Computed values

Formula, Space group, System, Method, Remark, Result
Fr2NbSeICl4, I4mm, -, PET-MAD-S 1.6 (machine-learned potential), -, E_f -1.74 eV atom⁻¹
SnGeO4, I-4m2, -, r²SCAN, -, calculated energy gap 2.00 eV
Mn5Ga, Cmmm, -, PBEsol, -, electronic DOS in a window of about ±0.2 eV centered on the Fermi energy 0.991 states/eV per atom; spin polarisation near the Fermi level 39.03 %; isotropic shear modulus μ (Hill approximation) 101.1 GPa; E_Hill 263.9 GPa; max. atomic spin moment ms 2.635 Bohr magnetons; Hill-averaged Poisson ratio 0.304
BaAl2Se2Te2, Cccm, -, rev-vdW-DF2, doubtful: it includes the strain energy of another functional's geometry, E_f -1.10 eV atom⁻¹
LaHf2Cd3In6, C2/m, -, HSE06, -, E_f -0.26 eV atom⁻¹
CaAl4As4Se, R3m, -, r²SCAN, -, mean atomic volume 24.8 A^3/atom
Zr2VAl3, R-3m, +1.2% strain applied along the [0001] axis, HSE06, -, electronic DOS in a window of about ±0.2 eV centered on the Fermi energy 0.423 states/eV per atom; spin polarisation near the Fermi level 12.45 %; max. atomic spin moment ms 2.046 Bohr magnetons; E(ε) − E(0) 1.759 meV per atom; uniaxial stress σ (positive in tension) 2.496 GPa
LiTaRuSi, F-43m, -, SCAN, -, E_f -0.58 eV atom⁻¹